Simulation summary

formula  symmetry  system  functional  result  measured
Ag1 Al1 Se4 Si1  I$\bar{4}$  +1% uniaxial deformation along [001]  PET-OMAD-S (machine-learned potential)  mean atomic volume 23.8 Å³/atom  -
LaBi2O4Br  P4/mmm  -  DFT (r2SCAN)  heat of formation -2.15 eV per atom  -
As1 Ga4 In3 P6  R3m  +3% isotropic strain within the (0001) plane  r2SCAN+D3(BJ)  mean atomic volume 23.7 Å³/atom  -
rock-salt zirconium mononitride  Fm$\bar{3}$m  +1.6% isotropic strain within the (110) plane  OFR2  calculated E$_{g}$ 0.00 eV  unstrained ZrN (NaCl type, Fm-3m): band gap 0 eV (a metal, no gap)